Computed values

- Sc2GaAs (Cmcm): DFT-r2SCAN ρph(300 K) along the best-conducting direction (r2SCAN, SOC-corrected where applicable) 24.23 μΩ cm
- (100)-oriented lithium gallate surface (Pna21): r²SCAN+rVV10 specific surface energy 1.65 J m-2
- BaCu2SnSe4 (Ama2): strained cells' levels (r²SCAN, without spin-orbit coupling) electron deformation potential 2.4 eV
- B4MnMo2W (Amm2): DFT-r2SCAN ρ_calc 9.87 g/cm3, energy relative to competing phases 24 meV atom⁻¹, cohesive energy (E_coh) 6.36 eV atom⁻¹, DOS at the Fermi level 0.37 per eV per atom